Simulation summary

We ran DFT-PBEsol on gold on the magnesium site (Au_{Mg}) in MgZn2Se2Te (space group Imm2) (substituted fraction x = 1/5) (remark: doubtful: the moment doesn't fit the electron count, so bands are partly filled on this k-mesh) and found that its M_tot per cell is 0.777 μB and its highest spin magnetic moment among all atomic sites is 0.130 μB.